r2SCAN run on PdSO4 (palladium sulfate) in Im-3m, No. 229 finished: V/N = 20.5 Å³/atom
r2SCAN+rVV10 run on CoLiK2Br6 in Fm-3m, No. 225 finished: V/N = 26.3 Å³/atom
r2SCAN+rVV10 run on TaLi3S4 in Pmn21, No. 31 finished: V/N = 21.4 Å³/atom
r2SCAN run on Na2TmScO4 in R-3m finished: V/N = 12.4 Å³/atom
r2SCAN run on CsCr5Te2Se6 in C2/m finished: V/N = 24.1 Å³/atom
r2SCAN+U run on MnZnGeO4 in Pnma, No. 62 finished: V/N = 11.8 Å³/atom
r2SCAN run on HfOsAs in P-62m finished: V/N = 16.2 Å³/atom
HSE06+D3 run on PdPb3O4 in I4mm, No. 107 finished: V/N = 18.3 Å³/atom
r2SCAN+U run on K5Ti3O8 in P-1 finished: V/N = 21.4 Å³/atom
r2SCAN run on CrBiRb5O3 in P21/m, No. 11 finished: V/N = 33.8 Å³/atom
r2SCAN+rVV10 run on LiCu3Se3 in R-3m finished: V/N = 17.9 Å³/atom
r2SCAN run on YLuF6 in P-6m2, No. 187 finished: V/N = 11.3 Å³/atom